Crystal & Method & Electron barrier from the first layer into the second layer [eV] & Computed band gap E$_g$ of the first layer [eV] & Computed band gap E$_g$ of the second layer [eV] \\
\hline
β-AlGaO3/β-Ga1.75Al0.25O3 heterojunction on β-Ga1.75Al0.25O3(010) & a dielectric-dependent hybrid + SOC & -0.840 & 6.194 & 5.310 \\